Computed values

## hexagonal BeNaP (space group P-6m2), (11-20) slab, thickness t = 3.7 Å
HSE12s results
E_vac − E_CBM: 1.92 eV

## tetragonal B2Fe2N3Y3 (space group I4/mmm), (100) slab, thickness t = 6.8 Å
DFT (r2SCAN) results
remark: doubtful: it includes the strain energy of another functional's geometry
surface energy γ: 2.26 J/m²